DFT results

Cr₂V₅Ta [I4/mmm] | r2SCAN meta-GGA | average DOS within approximately ±0.4 eV of the Fermi level 1.278 states/eV per atom | largest normal-mode wavenumber at the simulation cell's Brillouin-zone center 307.3 cm⁻¹ | mixing energy relative to V₃Cr and Ta₃Cr in the P4/mmm structure 31.49 meV atom⁻¹
Ga₃AgAu₄Ca₂ [P4̄m2], point defect Al_Ga (8-fold site), Al doping level: 8.33% | N12 | average DOS within approximately ±0.4 eV of the Fermi level 0.424 states/eV per atom
Zr7TiO4 [P3m1] | r2SCAN meta-GGA | average DOS within approximately ±0.4 eV of the Fermi level 0.341 states/eV per atom | mixing energy relative to Ti₂O and Zr₂O in the P3̄m1 structure 24.38 meV atom⁻¹
Ni3Ti-type Pt₃Ti, point defect Ir_Pt (site 2 of 2), substituted fraction x = 1/24 | DFT (PBEsol) | average DOS within approximately ±0.4 eV of the Fermi level 0.521 states/eV per atom
ZnNiPt₂ [I4/mmm], point defect Ir_Pt, substituted fraction x = 1/16 | r2SCAN meta-GGA | average DOS within approximately ±0.4 eV of the Fermi level 0.560 states/eV per atom | spin polarization near EF -46.35 % | total spin magnetic moment of the cell 11.05 μ_B | maximum local spin moment 1.065 μ_B
Ta3Ni [Pm-3n], neutral Ni vacancy, 32-atom cell | HSE12 | average DOS within approximately ±0.4 eV of the Fermi level 0.664 states/eV per atom
WRu12 [Im-3] | mBEEF | average DOS within approximately ±0.4 eV of the Fermi level 1.098 states/eV per atom
Fe2Co [I4/mmm], Mn substituting for Co, 1 in 9 | DFT (PBEsol) | average DOS within approximately ±0.4 eV of the Fermi level 0.786 states/eV per atom | spin polarization near EF -7.33 % | maximum local spin moment 2.609 μ_B
Y8P3S4 [C2/m], neutral P vacancy (site 1 of 2), 30-atom cell | DFT (PBEsol) | average DOS within approximately ±0.4 eV of the Fermi level 0.410 states/eV per atom
Pd₃Sr₂ [C2/c], point defect Ta_Sr, substituted fraction x = 1/12 | rev-vdW-DF2 | average DOS within approximately ±0.4 eV of the Fermi level 0.435 states/eV per atom
B2 GaRh [Pm3̄m], neutral point defect V_Ga, supercell size: 32 atoms | r2SCAN meta-GGA | average DOS within approximately ±0.4 eV of the Fermi level 0.226 states/eV per atom
Al₆CoRu₅ [Cmmm] | HSE06 hybrid DFT | average DOS within approximately ±0.4 eV of the Fermi level 0.514 states/eV per atom
Ga₃PtZr₂ [P6₃/mmc], neutral point defect Zr_Pt, supercell size: 36 atoms | DFT-LDA | average DOS within approximately ±0.4 eV of the Fermi level 0.796 states/eV per atom
MoP2 [Cmc21], As substituting for P (5-fold site), 4.17% As | r2SCAN+SOC | average DOS within approximately ±0.4 eV of the Fermi level 0.164 states/eV per atom
IrTaHf₂ [P4/mmm], neutral point defect Ta_Ir, supercell size: 32 atoms | r2SCAN meta-GGA | average DOS within approximately ±0.4 eV of the Fermi level 0.870 states/eV per atom
TaSe2 [P-6m2], Sb substituting for Se (site 3 of 4), 1 in 24 | vdW-DF3-opt2 | average DOS within approximately ±0.4 eV of the Fermi level 0.699 states/eV per atom